DFT results

Crystal	Symmetry	Theory	Result	measured
W15Mo16Cr	F-43m	r²SCAN	volume 15.6 Å³/atom	-
TlZnF3	Pm-3m	HSE	formation energy -2.21 eV/atom	-
monoclinic Co2ZnB	#12	r2SCAN+rVV10	volume 9.8 Å³/atom	-
orthorhombic ZrMoCr	#74	r²SCAN	computed band gap 0.00 eV	-
rhombohedral Ba2CdB6O12	#148	r²SCAN	shear modulus 26 GPa; Young's modulus 69 GPa	-
monoclinic Ca7CrSi8Te8O48	#5	r2SCANh	density 4.67 g/cm³; energy above competing phases 51 meV/atom	-
spinel ZnFe2O4	Fd-3m	HSE	computed least direct gap 3.27 eV	smallest direct gap = 2.3 eV (spinel, optical)
chalcopyrite BeGeAs2	-	r2SCAN+rVV10, without spin-orbit coupling, averaged at 300 K, over all directions	mean hole mass 0.32 mₑ	-